B₂MoO₆ (space group C2) by r2SCAN => density 3.19 g/cm^3, E_hull (compound itself excluded from the hull) 57 meV per atom, E_coh 6.17 eV/atom
AuInMgSe₂ (space group P3̄m1) by r2SCAN+rVV10 => density 7.05 g/cm^3, E_hull (compound itself excluded from the hull) 76 meV per atom, E_coh 3.52 eV/atom, DOS at E_F 0.08 per eV per atom
NaO₃Ru (space group Imma) by r2SCAN => density 5.31 g/cm^3, E_hull (compound itself excluded from the hull) 42 meV per atom, E_coh 4.55 eV/atom
Al2RhSe5 (space group Pm) by r2SCAN+rVV10 => density 4.78 g/cm^3, E_hull (compound itself excluded from the hull) 33 meV per atom, E_coh 4.14 eV/atom, DOS at E_F 0.14 per eV per atom
O₄RuSr (space group P2₁/c) by r2SCAN => density 4.95 g/cm^3, E_coh 5.05 eV/atom
O₅Sc₂Sn₂ (space group Pcca) by r2SCAN+rVV10 => density 5.08 g/cm^3, E_hull (compound itself excluded from the hull) 85 meV per atom, E_coh 6.03 eV/atom
Ba₄CuN₃ (space group P6̄m2) by r2SCAN => density 5.05 g/cm^3, E_hull (compound itself excluded from the hull) 291 meV per atom, E_coh 3.59 eV/atom, DOS at E_F 0.44 per eV per atom
Ge2S4F (space group C2221) by r2SCAN+rVV10 => density 3.06 g/cm^3, E_hull (compound itself excluded from the hull) 28 meV per atom, E_coh 3.78 eV/atom